Ni substituting for Co (next to 6 Co, 1 Ge and 6 Si) in Co4GeSi3 (R3) (1 in 16) was studied in DFT (PBE) (remark: doubtful: it includes the strain energy of another functional's geometry), where its substitution energy equals 0.05 eV.

A gallium atom occupying a silicon lattice site (GaSi) (site 3 of 4) in Ti₈Si₇Ge (C2/m, #12) (1 in every 14 substituted) was studied in PET-MAD-S 1.6 (machine-learned potential), where its substitution energy equals 0.04 eV.

An iodine atom occupying a tellurium lattice site (ITe) in Hg₂STe (R3m, #160) (1 in every 7 substituted) was studied in PET-OMAD-S (machine-learned potential), where its substitution energy equals -0.58 eV.

A bismuth atom occupying a selenium lattice site (BiSe) in Zn₂SSe (P4̄m2, #115) (biaxial ε_∥ = -0.8% on (001), doping level 1/8) was studied in DFT (PBEsol), where its substitution energy equals 3.25 eV.

A lanthanum atom occupying a barium lattice site (LaBa) in Ba₂NbRuO₆ (Fm3̄m, #225) (1 in every 8 substituted) was studied in DFT (PBE), where its substitution energy equals -1.07 eV.

Mn substituting for Co (6-fold site) in Co9S8 (Fm-3m) (1 in 18) was studied in DFT (r2SCAN), where its substitution energy equals 0.33 eV.

Within DFT (PBE), a mercury atom occupying a gold lattice site (HgAu) in Mg₃Au (P6₃/mmc, #194) (1 in every 8 substituted) is found to have a substitution energy of 0.98 eV.

Within PET-OMat-S (machine-learned potential), a manganese atom occupying a molybdenum lattice site (MnMo) (next to 1 Mo, 4 Si, 6 Ta and 4 Zr) in Zr₃Ta₃Mo₂Si₄ (Amm2, #38) (1 in every 4 substituted) is found to have a substitution energy of 0.80 eV.

Within DFT (PBEsol), Cs substituting for Rb in RbZn4As3 (P4/mmm) (1 in 4) is found to have a substitution energy of -0.12 eV.

A lead atom occupying an antimony lattice site (PbSb) (6-fold site) in GeSb₄Te₄ (P3̄m1, #164) (1 in every 16 substituted) was studied in PET-OMAD-S (machine-learned potential), where its substitution energy equals -0.47 eV.

Within MACE-MPA-0 (machine-learned potential), Ga substituting for Fe in FeCoPd2 (Pmmm) (1 in 8) is found to have a substitution energy of -1.00 eV.

An aluminum atom occupying a germanium lattice site (AlGe) in rhombohedral CsGeBr₃ (1 in every 7 substituted) was studied in DFT (PBEsol), where its substitution energy equals -0.42 eV.

P substituting for O in rutile SnO2 (P42/mnm) (1 in 16) was studied in DFT (LDA) (remark: doubtful: it includes the strain energy of another functional's geometry), where its substitution energy equals 6.54 eV.

Se substituting for As (site 2 of 5) in In6PAs5 (P3m1) (1 in 20) was studied in r2SCAN+D3(BJ)-ATM (remark: doubtful), where its substitution energy equals -0.04 eV.

A niobium atom occupying a tin lattice site (NbSn) in SnPtS₂Se₂ (P3m1, #156) (1 in every 4 substituted) was studied in DFT (LDA) (remark: doubtful: it includes the strain energy of another functional's geometry), where its substitution energy equals -1.39 eV.

A germanium atom occupying a silicon lattice site (GeSi) in B20 RuSi (1 in every 16 substituted) was studied in PET-OMAD-S (machine-learned potential), where its substitution energy equals 0.83 eV.